Simulation summary

Formula & Symmetry & Theory & Result \\
\hline
CaRu2Sb3 & Cmcm & DFT (r2SCAN) & formation energy -0.4 eV/atom \\
Y$_{2}$MnB$_{10}$ & Pbam & DFT (r2SCAN) & resistivity times mean free path along worst axis 113 ×10⁻¹⁶ Ω m² \\
RbNbWO6 & Imma & DFT (r2SCAN) & electrons per atom (filled shells, Rb 4p) 6.0; band centre from the valence band top (filled shells, Rb 4p) -9.07 eV; electrons per atom (filled shells, Nb 4d) 2.5; band centre from the valence band top (filled shells, Nb 4d) -3.35 eV; electrons per atom (filled shells, W 5d) 3.0; band centre from the valence band top (filled shells, W 5d) -4.17 eV \\
Li$_{2}$AlRhO$_{4}$ & C2/m & DFT (r2SCAN) & energy above hull 7 meV/atom; cohesive energy 5.13 eV/atom; density 4.95 g/cm³ \\